Computed values

W dopant at the fcc-Cu Σ17[001](410) STGB, substituting on the most compressed Cu site, one solute atom per 0.79 nm²; r2SCAN meta-GGA (remark: this method missed its lab check); energy change on moving the solute from a substitutional site in bulk Cu to the segregation site 0.54 eV
tantalum segregated at the Cu(001)∥TiN(001) coincidence interface, substituting for Cu 3.0 Å from the interface plane, one solute atom per 0.83 nm², matched at 13:9 surface cells, rotated by 33.7°, TiN strained by 1.5% and 1.5%; r2SCAN meta-GGA (remark: not checked against measurements; an idealized interface, with no sites tried inside the TiN); energy change on moving the solute from a substitutional site in bulk Cu to the segregation site -0.76 eV